Simulation summary

| crystal | symmetry | system | theory | remark | VBM depth below vacuum [eV] | experiment |
|---|---|---|---|---|---|---|
| HfPt2SSe5 | Cm | sheet, 1 layer | DFT-LDA | doubtful | 5.6 | - |
| Sr2HfZrO6 | I4/m | (100) facet, 11.6-Å-thick slab | GGA-PBE | - | 5.9 | - |
| zinc blende SiGe | - | (110) facet, 7.9 Å film with H-terminated surfaces | DFT-LDA | - | 4.7 | - |
| orthorhombic SiP2 | Pbam | sheet, 2 layers | r²SCAN+D3(BJ) | - | 5.7 | - |
| Ga3PAsSb | Imm2 | (010) surface, 8.1 Å film | GGA-PBEsol | - | 4.7 | - |
| wurtzite indium phosphide | - | (10-10) facet, 14.6-Å-thick slab | GGA-PBE | - | 5.1 | InP (F-43m): ionisation energy = 5.7 eV (photoemission threshold) |
| zinc blende aluminum phosphide | F-43m | (110) facet, 11.7-Å-thick slab | PBE+D3 | - | 5.7 | - |
| AuGaTe2 | P3m1 | (11-20) facet, 4.4-Å-thick slab | DFT-LDA | - | 5.5 | - |
| In3Ga2As3Sb2 | R3m | (11-20) surface, 8.6 Å film | r²SCAN | - | 5.0 | - |
| Cu3In2AlO6 | C2/m | (100) facet, 14.1-Å-thick slab | SCAN | - | 5.9 | - |
| Ge2SeTe | Cm | (010) facet, 4.0-Å-thick slab | HSE | - | 5.3 | - |
| PbSi5C6 | P31m | (10-10) facet, 4.8-Å-thick slab | DFT-LDA | - | 5.6 | - |
| silicon nitride | - | slab cut parallel to the (0001) plane, thickness: approx. 7 Å | GGA-PBE | - | 5.8 | - |
| BiSbSeTe2 | P2/m | freestanding sheet, 2 layers thick | r²SCAN | - | 5.1 | - |
| ScGaN2 | P3m1 | (11-20) facet, 10.1-Å-thick slab | DFT-LDA | - | 4.7 | - |
| InAl2P3 | Imm2 | (010) surface, 12.0 Å film | HSE06@PBE | - | 6.0 | - |